Calculated properties

At the ωB97X-D3(BJ) level, the gas-phase ligand exchange between Zr(N(CH3)2)4 and BH3 yielding ZrH(N(CH3)2)3 and BH2N(CH3)2 shows a d(Zr-N) for the reacting bond of reactant 1 of 2.05 Å, a Mayer's bond order for the reacting zirconium-nitrogen bond in the first-listed reactant of 0.90, a net charge on the Zr atom in reactant 1 by Hirshfeld partitioning of 0.67 e, a d(B–H) of the reacting bond in the second reactant of 1.20 Å, a Mayer bond order of the reacting B-H bond in the second reactant of 0.98 and a Hirshfeld atomic charge q(B) in the second reactant of 0.18 e.